Simulation summary

[DFT-r2SCAN] Mg4Rh4Pt3Ge6 in Pm-3n: ΔHf = -0.7 eV atom⁻¹
[DFT-r2SCAN] Th2CoGe2 in C2/m: ΔHf = -0.7 eV atom⁻¹
[DFT-r2SCAN] LuPd7 in Fm-3m: ΔHf = -0.5 eV atom⁻¹
[r2SCAN+U] Ba2NiPtO6 in Pmn21: ΔHf = -1.8 eV atom⁻¹
[DFT-r2SCAN] NdThCN in P4/nmm: ΔHf = -1.0 eV atom⁻¹
[r2SCAN+rVV10] ordered Cs0.5Li0.5Sn in P63/mmc: ΔHf = -0.4 eV atom⁻¹
[r2SCAN+rVV10] Cu2Ta3HS6 in P63/mcm: ΔHf = -0.9 eV atom⁻¹
[DFT-HSE06] Ba2SrIn2O6 in C2/c: ΔHf = -2.2 eV atom⁻¹
[r2SCAN+rVV10] AcSiSe3 in P21/c: ΔHf = -1.5 eV atom⁻¹
[DFT-r2SCAN] Ru3IrSi4 in R3: ΔHf = -0.6 eV atom⁻¹
[DFT-r2SCAN] Hf3PbB5 in R-3m: ΔHf = -0.9 eV atom⁻¹
[DFT-r2SCAN] RaBa3O4 in Pm-3m: ΔHf = -2.7 eV atom⁻¹
[DFT-PBEsol] BaMgSi in P4/nmm: ΔHf = -0.4 eV atom⁻¹
[r2SCAN+U] MnO(PO4) in Pnma: ΔHf = -1.8 eV atom⁻¹
[r2SCAN+rVV10] Al3SbTe2Se in Pca21: ΔHf = -0.5 eV atom⁻¹
[DFT-r2SCAN] Ta2NbW4Re2 in I4/mmm: ΔHf = -0.2 eV atom⁻¹
[DFT-r2SCAN] B2O3 in C2/c: ΔHf = -2.5 eV atom⁻¹ [experimental value: B2O3 (phase not stated): formation enthalpy = -1272.8 kJ/mol (298 K, crystalline)]
[DFT-r2SCAN] LiLa3Mg2Ag3As6 in P31m: ΔHf = -1.0 eV atom⁻¹
[DFT-r2SCAN] CsNa2SrPd6B2 in P6/mmm: ΔHf = -0.3 eV atom⁻¹
[DFT-r2SCAN] La2UO3Te2 in P4/nmm: ΔHf = -3.0 eV atom⁻¹
[DFT-r2SCAN] CsKSc8Zr6N16 in P2/m: ΔHf = -1.9 eV atom⁻¹
[r2SCAN+rVV10] thorium oxytelluride (ThOTe) in P4/nmm: ΔHf = -2.9 eV atom⁻¹
[DFT-r2SCAN] Pd3Cu2Au10 in Cm: ΔHf = -0.1 eV atom⁻¹
[r2SCAN+D4] Nb3Te2Br4 in P-1: ΔHf = -0.9 eV atom⁻¹
[rev-vdW-DF2] 2H-gallium(II) sulfide: ΔHf = -0.7 eV atom⁻¹ [experimental value: formation enthalpy = -209.2 kJ/mol (298.15 K)]
[DFT-r2SCAN] Pd3Ga7 in Im-3m: ΔHf = -0.4 eV atom⁻¹
[r2SCAN+D4] germanium difluoride (GeF2) in Pnma: ΔHf = -2.2 eV atom⁻¹ [experimental value: GeF2 (P212121): formation enthalpy = -157.35 kcal/mol (298 K)]
[DFT-HSE06] AgAl2PSeS in C2: ΔHf = -0.8 eV atom⁻¹
[DFT-r2SCAN] Na2MgAl10O16F2 in P3m1: ΔHf = -3.2 eV atom⁻¹
[r2SCAN+rVV10] Sn4O5F6 in C2/m: ΔHf = -2.3 eV atom⁻¹
[DFT-r2SCAN] corundum-type lutetium(III) sulfide: ΔHf = -2.3 eV atom⁻¹
[DFT-HSE06] CaNi2O4 in Fddd: ΔHf = -1.6 eV atom⁻¹